Crystal & Symmetry & experiment & Functional & Remark & Result \\
\hline
P-3m1 CaMg2As2(0001) on C2/c BiVO4(010) & - & - & r²SCAN+rVV10 with HSE06 band edges & - & valence offset (film less substrate) 2.78 eV; conduction offset (film less substrate) 1.49 eV \\
KMgF$_3$(100)/cubic BN(100) & - & - & r²SCAN+rVV10 with HSE06 band edges & - & valence offset (film less substrate) -4.87 eV; conduction offset (film less substrate) -0.861 eV \\
Co6AlGe & P4/mmm & - & r2SCAN & - & calculated band gap 0.00 eV \\
delta-WN & P-6m2 & - & r2SCAN & - & magnetic moment 0.00 μB per atom \\
K$_2$MgH$_4$(001) on HgCdTe$_2$(001) [zincblende (100)] & - & - & r²SCAN+rVV10 & - & work of separation 0.318 J/m²; shortest distance across 1.80 Å; interface dipole -1.65 eV \\
HoMg(100) on ZnSnO$_3$(11$\bar{2}$0) & - & - & r²SCAN+rVV10 & this method failed a lab check: work of separation & work of separation 5.10 J/m² \\
P-6m2 WN(10-10) on P63/mmc CuAlO2(10-10), fit 2 & - & - & r²SCAN+rVV10 & - & shortest distance across 2.03 Å; interface dipole 0.871 eV \\
P63mc ZnO(11-20) on P42/nmc HfO2(100), fit 2 & - & the interface of ZnO with HfO2: conduction band offset = 2.29 eV (HfO2's edge is the higher) & r²SCAN+rVV10 with HSE06 band edges & - & valence offset (film less substrate) 1.00 eV; conduction offset (film less substrate) -2.78 eV \\